First-principles data

Compound	Symmetry	System	experimental value	Functional	Result
ZrSiO₄ (zirconium orthosilicate)	I4₁/amd	+2% (110) biaxial strain	unstrained ZrSiO4 (body-centred tetragonal, I41/amd): band gap = 6.5 eV (approximate)	hybrid DFT (HSE06)	calculated E_g 6.4 eV
Cs2CeBr6	P-3m1	-	-	hybrid DFT (HSE06)	calculated lowest direct bandgap 2.763 eV; isotropic shear modulus μ (Hill approximation) 3.17 GPa; Hill-averaged Young's modulus 8.45 GPa; elastic constant C11 18.76 GPa; elastic constant C12 6.65 GPa; elastic constant C13 3.85 GPa
Ba₄Ge	I4/m	-	-	PET-OMAD-S (machine-learned potential)	formation enthalpy -0.2 eV atom⁻¹
ZrMo2C2	Immm	-	-	r²SCAN+SOC	formation enthalpy -0.4 eV atom⁻¹
UB₂C	R-3m	-	-	DFT (PBEsol)	DOS within ~0.4 eV of E_F 0.950 states/eV per atom; near-E_F spin polarization 29.02 %; largest local magnetic moment (spin contribution) 1.412 Bohr magnetons
Ag₇Cd	Fm-3m	keeping the Ag₇In lattice	-	SevenNet-0 (machine-learned potential)	bulk modulus 83 GPa
C₆H₄Br₂O₂Te	Pc	keeping the C₆H₄Br₂O₂Se lattice	-	HSE06+D3	calculated E_g 3.2 eV
V3Ta5	P4/mmm	+2% biaxial strain in the (001) plane	-	DFT (PBEsol)	DOS within ~0.2 eV of E_F 1.612 states/eV per atom; average in-plane normal stress (+ tensile, − compressive) 4.872 GPa
Ba₃SrZn₃F₁₄	P31m	-	-	SevenNet-l3i5 (machine-learned potential)	formation enthalpy -3.3 eV atom⁻¹
Nb2Ru7	C2/m	-	-	PET-OMat-S (machine-learned potential)	mean atomic volume 15 A^3/atom
tetragonal beta-bismuth trioxide	-	-0.5% (001) biaxial strain	-	DFT (r2SCAN)	relative change in the (001) interplanar spacing 0.213 %
AgCo₈	I4/mmm	-	-	DFT (r2SCAN)	DOS within ~0.2 eV of E_F 0.656 states/eV per atom; near-E_F spin polarization -61.55 %; largest local magnetic moment (spin contribution) 1.854 Bohr magnetons
NbWB₂	Amm2	-	-	AM05	formation enthalpy -0.7 eV atom⁻¹
AuBiS	P1	-	-	DFT (r2SCAN)	mass density 8.730 g/cc; ⟨d_NN⟩ 2.435 Å; a 4.445 Å; length of lattice vector b 6.360 Å; cell parameter along the c axis 6.414 Å; ⟨d⟩ from the Au site to its 3 NNs 2.591 Å
CdHg3S4	R3m	-	-	DFT (r2SCAN)	a 4.192 Å; cell parameter along the c axis 40.99 Å; mass density 6.729 g/cc; ⟨d_NN⟩ 2.563 Å; distance from mercury to the closest atom in its first coordination shell 2.568 Å; maximum first-shell bond length around mercury 2.574 Å
LaPtPdIn2	P4/nmm	-	-	DFT (PBEsol)	formation enthalpy -0.7 eV atom⁻¹